Computed values

Formula, Symmetry, System, Method, Remark, Result, experiment
stillwellite-type BaBPO5, -, -, PBEsol, -, onset of strong absorption (10 per μm) 6.967 eV; reflectance at 589 nm 7.756 %; refractive index at 589 nm 1.772; extinction coefficient at 589 nm 0.000; refractive index at 193 nm 2.115; extinction coefficient at 193 nm 0.009, -
Cs2MgPbP2, P-4m2, -, PET-OMat-S (machine-learned potential), -, bulk modulus 17 GPa, -
Pb2ZrSnO6, P4/mmm, -, evGW0@r2SCAN, -, computed smallest direct gap 3.112 eV; median energy of the optical transitions 6.918 eV, -
ReNiSn, F-43m, lattice fixed to that of MnNiSn, PBEsol, -, density of states within about 0.2 eV of the Fermi level 1.219 states/eV per atom; mean Fermi velocity 2.254 10⁵ m/s; spin polarisation near the Fermi level -41.87 %; shear modulus (Hill average) 56.07 GPa; Young's modulus (Hill average) 154.0 GPa; elastic constant C11 285.3 GPa, -
BaPbTi2O6, Amm2, -, BLYP, -, computed band gap 2.6 eV, -
Sr4Hf3O10, I4/mmm, P = 10 GPa, PBEsol, -, hole mass (harmonic mean over directions) 1.293 m_e, -
TlSeS, P21/c, -, HSE12s, doubtful: the cell's symmetry or starting geometry may have kept it from a lower structure, computed smallest direct gap 1.567 eV, -
Ti2Cu3Ru, Cmmm, -, BEEF-vdW, -, formation energy -0.1 eV per atom, -
FeMnPt3Ni, P4mm, at 2 GPa, r²SCAN, not the ground state, magnetic moment 1.5 μB per atom, -
C5H4N2O3S2, P-1, P = 1.5 GPa, HSE12s, -, computed smallest direct gap 3.144 eV, -
Ac2SeTeH2, P-3m1, -, M06-SX, -, volume 24 Å³ per atom, -
SrAg4Ge3, P4/mmm, -, PBEsol, -, volume 20 Å³ per atom, -
TlVF8, Amm2, "+2% uniaxial strain along [001], other dimensions held", HSE06, -, "computed smallest direct gap 4.113 eV; energy relative to the unstrained cell 0.698 meV/atom; uniaxial stress, positive in tension 1.464 GPa", -
Ca2CuGa3Al4, P-4m2, -, r²SCAN, -, density of states within about 0.2 eV of the Fermi level 0.211 states/eV per atom; shear modulus (Hill average) 38.65 GPa; Young's modulus (Hill average) 97.74 GPa; elastic constant C11 122.0 GPa; elastic constant C12 40.26 GPa; elastic constant C13 36.45 GPa, -
Sc3UCo6Ge2, P3m1, +3% biaxial strain parallel to (0001), HISS, -, volume 14 Å³ per atom, -
MgPb2Zn3Te6, Pmm2, -, PBEsol, -, electron effective mass 0.28 electron masses, -
cubic perovskite KNbO3, -, "+1% strain along the [001] axis, no transverse cell relaxation", HISS, -, onset of strong absorption (10 per μm) 4.389 eV; reflectance at 589 nm 14.72 %; refractive index at 589 nm 2.245; extinction coefficient at 589 nm 0.000; refractive index at 193 nm 2.337; extinction coefficient at 193 nm 1.345, unstrained KNbO3 (Amm2): refractive index 2.3
In3Ga4N3As4, R3m, -, PBEsol, -, computed band gap 0.0 eV, -
MnIn2, P4/mmm, -, PBEsol+DMFT, -, largest lasting moment of a d shell in the paramagnet 3.113 μB; largest instantaneous moment of a d shell 3.356 μB, -
AgCu2GaTe4, I-42m, -, rVV10, -, computed band gap 0.0 eV, -
MnIr2, C2/m, -, r2SCAN+rVV10, not the ground state; doubtful, density of states within about 0.2 eV of the Fermi level 0.919 states/eV per atom, -
SbSe2, C2/m, -1% biaxial strain parallel to (001), rVV10, doubtful, electron effective mass 0.26 electron masses, -
Ti2ZrSe2Te4, P3m1, +1.6% biaxial strain in the (0001) plane, r2SCAN+rVV10, -, lattice constant a 3.783 Å; lattice constant c 20.60 Å; density 5.564 g/cm³; mean distance to the nearest neighbour 2.781 Å; shortest distance from Ti to its first shell of neighbours 2.659 Å; longest distance from Ti to its first shell of neighbours 2.802 Å, -
ZnPbHg4S2Se4, Cm, -, HSE06, -, computed band gap 1.1 eV, -